C54 TiSi2 in Fddd, no. 70, antimony at the titanium position; DFT-PBEsol (remark: not checked against measurements); change in formation energy at a hydrostatic volume change of -1.5% 166 meV; change in formation energy at a hydrostatic volume change of +1.5% -170 meV; change in formation energy at -2% biaxial strain in the (001) plane 151 meV; change in formation energy at +2% biaxial strain in the (001) plane -263 meV; change in formation energy at -1% strain under uniaxial stress along [100] 7 meV; change in formation energy at +1% strain under uniaxial stress along [100] -24 meV
SiH3N(C(CH3)(NCH3))(CH3) adsorbed at the (10-15) facet of Ru; RPBE//rev-vdW-DF2 (remark: the same calculation in rev-vdW-DF2 missed its lab check); adsorption energy (negative if bound) -2.49 eV; formation energy (against CH4(g), NH3(g), SiH4(g) and H2(g)) 2.78 eV
polar orthorhombic (space group No. 29) ZrO2 with Y on 6.25% of cation sites, compensating V_O on 1.56% and uncompensated V_O on 1.56% of O sites, unstressed, one Zr30Y2O62 special quasi-random structure, single-domain, long axis labelled 1, positive 3 along the polarization relative to the fluorite parent phase; DFT-PBEsol (remark: not checked against measurements); piezoelectric constant e33 -1.49 C/m²; piezoelectric constant e31 -0.76 C/m²; piezoelectric constant e32 -1.46 C/m²; piezoelectric constant e15 -0.10 C/m²; piezoelectric constant e24 0.82 C/m²
surface reaction Ir(CH2CHCH2)(CO)3(ads) + O(ads) → Ir(CH2CHCH)(CO)3(ads) + OH(ads) on Ir(111); RPBE//rev-vdW-DF2 (remark: a bond is so stretched that an adsorbate may be little more than its pieces; a ligand is bound by another atom than usual); activation barrier from the separately adsorbed reactants 1.72 eV